Compound; Case; Functional; Remark; Result
bare monoclinic HfO2(-111); reaction MoCl5 → MoCl4* + Cl* (dissociative adsorption), 1.31 nm² cell; r2SCAN+rVV10; the product has a lower form; zero-point correction to ΔE_rxn, from the separated reactants to the product 0.04 eV
Ge(100)-(2×1) with one OH and one H coadsorbed on each dimer in a non-alternating arrangement along the row; "Cl atom (in Cl3Si; bonded to Si; one of 3 alike) of reacted SiHCl3 (split into Cl3HOSi (with OH from the slab, with no bond to the surface) and H (on Ge)), coverage 0.78 × 10¹⁴ cm⁻²"; PBEsol ΔSCF on r2SCAN+rVV10 geometries; "not checked against measurements; other products may be lower"; Cl 2p3/2 binding energy minus that of Cl bonded to Si in gaseous SiHCl3 -1.60 eV
β-Si3N4(0001) with 6.0 OH and 6.0 NH per nm²; ordered monolayer of the silanetriol C6H3F5O3Si (O-H* + R-Si(OH)3 → O-Si(OH)2R* + H2O, R = pentafluorophenyl), 2 molecules per nm², 1 per cell; r2SCAN+rVV10 on rev-vdW-DF2 geometries; "not checked against measurements; the silanes aren't cross-linked; the uncoated surface has a lower, rebuilt form"; ΔE_rxn per molecule (vs uncoated surface + gas, negative if favourable) -1.07 eV
substitutional H on an O site in amorphous indium tin oxide (In/Sn = 5/1); site-averaged; DD-PBE0 + transition-state theory with r2SCAN prefactors; "a learned potential made the glass; not checked against measurements; in r2SCAN it would probably ionise first at some sites"; "log10 rate constant (s⁻¹) at 100 °C for transfer of H from metal to oxygen forming OH, lowest-barrier path, charge state +1 -1.7; log10 rate constant (s⁻¹) at 250 °C for transfer of H from metal to oxygen forming OH, lowest-barrier path, charge state +1 2.6; log10 rate constant (s⁻¹) at 400 °C for transfer of H from metal to oxygen forming OH, lowest-barrier path, charge state +1 5.0"
wurtzite gallium nitride; Be atom occupying a Ga lattice site adjacent to a Mn atom occupying a Ga lattice site, charge +1, spin 1, about Cs symmetry, nucleus: Ga with 4 N at 1.92 to 2.02 Å, 3.16 Å from the atom with the most spin, mean of 2 alike; PBEsol on HSE06 geometries; -; "e²qQ/h for ⁶⁹Ga 25.2 MHz; spin density integrated over the atom's Voronoi cell 0.012 electrons"
a shorted capacitor of wurtzite Ga0.67Sc0.33N (0001) between Zr-ended ZrN(111) electrodes; 8 cation planes thick, ordered alloy with zigzag chains of the rarer cation, rock-salt ZrN strained to fit the film, single domain, planes counted from the interface that the polarization points away from; r2SCAN+rVV10; "not checked against measurements; an interface reacted"; "layer-resolved out-of-plane cation–anion polar shift (cation layer 1) 0.77 Å; layer-resolved out-of-plane cation–anion polar shift (cation layer 2) 0.63 Å; layer-resolved out-of-plane cation–anion polar shift (cation layer 3) 0.61 Å; layer-resolved out-of-plane cation–anion polar shift (cation layer 4) 0.61 Å; layer-resolved out-of-plane cation–anion polar shift (cation layer 5) 0.63 Å; layer-resolved out-of-plane cation–anion polar shift (cation layer 6) 0.64 Å"
elementary step *SiBr2N(CH3)2 → *SiBrN(CH3)2 + *Br over Sc/Si-terminated ScSi(010) (lattice parameters ordered c < a < b); -; rev-vdW-DF2; "a reactant or product has no intact minimum; further bonds break past the saddle"; "length of the breaking Si-Br bond in the transition state 2.86 Å; ν‡ (magnitude of the imaginary frequency, fixed slab) 76 cm^-1; net atomic Bader charges summed over the adsorbate in the transition state -1.02 e; zero-point vibrational energy correction to the forward reaction barrier -0.02 eV"
O-vacancy defect near the HfO2(100) (orthorhombic)/SiO2 (amorphous) interface; 5.0 Å into the amorphous SiO2 from interface 1, total charge 0, reaction: Si-Si + a free H atom → Si• + H-Si, or a bridge of H; HSE06 hybrid DFT; "one path at one site in one model; an end point may not be fully relaxed; may include a change elsewhere in the stack; the path dips below its end; not checked against measurements"; reaction energy -1.27 eV
amorphous indium gallium zinc oxide with an atomic ratio of In:Ga:Zn = 5:1:6; "O atom (of a hydroxyl; neighbours Zn at 2.02 Å (which has 4 O), In at 2.12 Å (5 O), In at 2.37 Å (6 O); H at 0.972 Å; 0.97 Å from the defect) at two interstitial H from a split H2 (charge 0; as one H on metal and a hydroxyl; the metals nearest to either H are Zn at 1.7 Å, Zn at 1.8 Å, In at 2.7 Å, Zn at 2.7 Å and Zn at 2.7 Å)"; LAK ΔSCF on r2SCAN geometries; a learned potential made the glass; EB(O 1s) − ⟨EB(O 1s, defect-free film)⟩ 2.11 eV
(2×2) reconstruction of clean GaAs(111)B; reaction H2O(g) → OH* + H* (dissociative adsorption) at two atoms of one trimer (bare As and bare As), in-plane supercell area 1.66 nm²; transition-state theory on rev-vdW-DF2//r2SCAN+rVV10; r2SCAN+rVV10 missed its lab check on barriers; "log10 of the reaction rate per free site in s⁻¹ from the gas at 1 Torr and 400 °C -12.5; log10 of the reaction rate per free site in s⁻¹ from the gas at 1 Torr and 550 °C -9.6; log10 of the reaction rate per free site in s⁻¹ from the gas at 1 Torr and 700 °C -7.6"
bare monoclinic ZrO2(001); "etch step *ZrBr2 + HBr(g) → *ZrBr2-Br + H (on 1 O), where Br is shared with Zr (HBr splitting its H-Br bond; once the site has reacted with 2 HBr), 1.07 nm² cell"; r2SCAN+rVV10; the surface is metastable, as it has a lower form; zero-point energy term in the adsorption energy of the pre-reaction complex 0.03 eV
O vacancy in the vicinity of the a-Al2O3/a-ZrO2 interface; 2.0 Å into a-ZrO2 from interface 1, 3 Zr neighbors, EF = E_VBM(a-ZrO2), O2 molecule reference; HSE06 hybrid DFT; "one site in one model; a nearby site is lower; a lower state of another sort isn't counted; not checked against measurements"; E_f (q = +1) 2.08 eV